DD-PBE0 on HSE06 geometries gives Pd substituting for Al (Pd_Al) in Al1 N1 (charge -2, spin 1/2, about Cs symmetry, nucleus: Al with 4 N at 1.82 to 1.91 Å, 3.11 Å from the atom with the most spin, mean of 2 alike) (remark: the isotropic part lacks core polarization) an isotropic ²⁷Al HFCC of 2.24 MHz and a ²⁷Al anisotropic hyperfine constant b (A∥ = a + 2b) of -0.59 MHz.